First-principles data

compound & symmetry & case & method & remark & result \\
\hline
α-Al₂O₃ & - & complex of a vacancy on the aluminum sublattice and a silicon-for-aluminum substitution, charge -1, spin 1/2, about C1 symmetry, nucleus: O with 3 Al at 1.77 to 1.84 Å, 2.7 Å from the atom with the most spin & PBEsol on HSE06 geometries & - & isotropic ¹⁷O hyperfine coupling a -3.36 MHz; axial ¹⁷O hyperfine coupling b (A∥ = a + 2b) -7.14 MHz; quadrupole coupling eQVzz/h of ¹⁷O 3.37 MHz; net spin on the atom (in its Voronoi cell) 0.056 electrons \\
zircon (ZrSiO₄) & - & gold-for-silicon substitution & DD-RSH-CAM & - & distance from the Au atom to its nearest neighbour, O (charge +1) 1.84 Å; displacement of the Au atom from the lattice site (charge +1) 0.09 Å; distance from the Au atom to its nearest neighbour, O (charge 0) 1.87 Å; displacement of the Au atom from the lattice site (charge 0) 0.43 Å; distance from the Au atom to its nearest neighbour, O (charge -1) 1.94 Å; displacement of the Au atom from the lattice site (charge -1) 0.00 Å \\
a single Mo adatom on Cu(100) with Mg in a quarter of its top layer & - & - & r2SCAN+rVV10 & the added element's arrangement is assumed & distance to the nearest Cu atom (at the easiest hop's saddle) 2.47 Å; height above the clean surface's outermost atom (at the easiest hop's saddle) 1.83 Å; Bader charge (at the easiest hop's saddle) -0.08 e; magnitude of its Hirshfeld spin moment (at the easiest hop's saddle) 4.54 μB \\
Ir(111) slab with a p(2×2) array of O adatoms in threefold fcc positions (¼ monolayer) & - & C atom (bonded to 2 H and C, and to Ir of the surface; one of 2 alike) of intact adsorbed C2H4, adsorbed at a surface density of 0.98 × 10¹⁴ per cm² & RPBE ΔSCF on r2SCAN+rVV10 geometries & not checked against measurements & core-level C 1s binding-energy shift (relative to C bonded to 2 H and C in gaseous C2H4, after adding the adsorbate-free surface's work function) -1.71 eV \\
nitrogen incorporated in place of oxygen in the amorphous Ga₂O₃ network & - & O site, first coordination shell in the undefected structure: 3 Ga at 1.82, 1.84, 1.89 Å & DD-PBE0 & a learned potential made the glass; not checked against measurements, and a related check on crystals missed; one site in one model & reaction energy of filling the O vacancy (negative if favourable) (from ½N2, charge 0 when empty and -1 when filled, Fermi level at the conduction band minimum) -1.49 eV; reaction energy of filling the O vacancy (negative if favourable) (from ½N2, charge +2 when empty and -1 when filled, Fermi level at the conduction band minimum) -3.78 eV \\
two-atom system of uncharged N and Sn in free space & - & lowest state identified, atoms colliding head-on, vs. initial relative kinetic energy & scalar-relativistic MP2 & not checked against measurements & distance of closest approach (at 1000 eV) 0.4487 Å; distance of closest approach (at 3000 eV) 0.2872 Å \\
MoSi2 & I4/mmm & (001) surface, C11b structure, 15.6 Å slab, relaxed in the 1×1 cell, cut between atomic planes 1.33 Å apart, with Si outermost on both sides, for the Mo atom 1.20 Å below the outermost atom & r2SCAN meta-GGA & - & outward displacement from the bulk site -0.03 Å; lateral displacement from the bulk site 0.00 Å; Bader charge 0.08 e; shortest Mo-Si distance 2.565 Å \\
non-crystalline SiO₂ carrying 4.1 OH per nm² of surface & - & surface O atom (bonded to Si, and to Si of the adsorbate; 0.4 Å below the adsorbate-free surface's top heavy atom) beside the adsorbed product of the step O-SiH2I* + H2O → O-SiH2(OH)* + HI (earlier: SiH2I2 binds at O-H and loses I as HI), adsorbed at a surface density of 0.69 × 10¹⁴ per cm² & r2SCAN on r2SCAN+rVV10 geometries & one small patch, and a learned potential made the glass; the surface is metastable, as it has a lower form; the product may have lower forms & Bader charge of O (ground state) -1.62 e; Bader charge of O (with the core hole, counting its charge) -0.90 e \\
Sn-alloyed polar Pca2₁ ZrO₂ with Sn on 6.25% of cation sites & - & 0 GPa, Zr₃₀Sn₂O₆₄ quasirandom supercell, single configuration & r2SCAN+rVV10 & - & mean static permittivity (at fixed strain) 25.0; static permittivity along the long axis a (at fixed strain) 20.9; static permittivity along b (at fixed strain) 26.4; static permittivity along the polar axis c (at fixed strain) 27.6 \\
the reaction H2* + F* → HF* + H* on Si-terminated PtSi(011) (axes b < a < c) & - & - & harmonic transition-state theory on optB88-vdW//rev-vdW-DF2 & the same calculation in rev-vdW-DF2 missed its lab check on barriers & log10 of the forward rate constant in s⁻¹ (200 °C, per site at unit coverages) -8.5; log10 of the forward rate constant in s⁻¹ (300 °C, per site at unit coverages) -5.4; log10 of the forward rate constant in s⁻¹ (400 °C, per site at unit coverages) -3.2; log10 of the backward rate constant in s⁻¹ (300 °C, per site at unit coverages) 5.8 \\
one Al adatom on free-standing monolayer 1T-PtSe₂ with one Pt vacancy & - & - & HSE06+rVV10 on r2SCAN+rVV10 geometries & not checked against measurements; a trap on the path costs more to leave; from below, a trap on the path costs more to leave; leaving the opening costs more & barrier to pass through the sheet from where it lands (from above) 0.22 eV; barrier to pass through the sheet from where it lands (from below) 2.21 eV \\
RuAl(110) (clean surface) & - & surface Ru atom (bonded to H, 6 Al and 4 Ru, and to C of the adsorbate; 0.1 Å above the adsorbate-free surface's top heavy atom; one of 2 alike) beside intact adsorbed MgCp2, adsorbed at a surface density of 1.00 × 10¹⁴ per cm² & PBEsol ΔSCF on r2SCAN+rVV10 geometries & its lab check passed, but had no case like this; partly dissociated, with a bond stretched by over 18%; at best metastable, as a reacted form is lower & core-level Ru 3d5/2 binding-energy shift (relative to the substrate's own line) 0.02 eV \\
atomic F adsorbed on bare Nb(110) & - & coverage 0.81 per nm² & RPBE & the same calculation in r2SCAN+rVV10 missed its lab check & adsorption energy (negative if bound) -5.33 eV; adsorption energy (against half a free F2 molecule) -4.35 eV \\
gaseous IrS2 & - & name: iridium disulfide & ωB97M-V//ωB97X-D3(BJ) & spin-contaminated & ground-state spin multiplicity 2 \\
Rb + Rb system (two neutral atoms in free space) & - & lowest electronic state found, classical scattering by the repulsive part of the potential, Rb striking Rb at rest, by laboratory energy & scalar-relativistic r2SCAN & not checked against measurements & nuclear stopping cross section (at 200 eV) 538 eV Å²; nuclear stopping cross section (at 600 eV) 926 eV Å²; nuclear stopping cross section (at 2000 eV) 1550 eV Å²; nuclear stopping cross section (at 6000 eV) 2440 eV Å² \\
clean, distorted cubic TaN(100) surface & - & Si atom (bonded to N and 3 C; one of 2 alike) of intact adsorbed SiMe3(NHSiMe3), adsorbed at a surface density of 0.65 × 10¹⁴ per cm² & PBEsol ΔSCF on r2SCAN+rVV10 geometries & its lab check passed, but had no case like this; the thin slab distorts; the surface is metastable, as it has a lower form; the slab is probably too thin, so it may be 0.4 eV off; at best metastable, as a reacted form is lower; the hole is probably overscreened in this small cell & core-level Si 2p3/2 binding energy (from the Fermi level, calibrated to one measured line) 102.29 eV \\